DFT results

unmodified iridium (111), ordered monolayer of the alkyne C12H5F17 (R-C≡CH → RCC* + ½ H2, R = 1H,1H,2H,2H-perfluorodecyl), areal density 2.62 nm⁻², 1-molecule supercell by optB88-vdW on rev-vdW-DF2 geometries (remark: not checked against measurements; noisy by about 0.05 eV) → Φ_bare 5.78 eV
bare Cu(100), ordered monolayer of the alcohol C8H18O (R-OH → RO* + ½ H2, R = octyl), 5.26 molecules per nm², 2 per cell by optB88-vdW on rev-vdW-DF2 geometries (remark: not checked against measurements; noisy by about 0.05 eV) → Φ_bare 4.84 eV